Simulation summary

| formula | symmetry | theory | calculated least direct gap [eV] | calculated band gap with spin-orbit coupling [eV] |
|---|---|---|---|---|
| BaMn(BO3)2 | R-3 | HSE06 | 3.64 | 3.45 |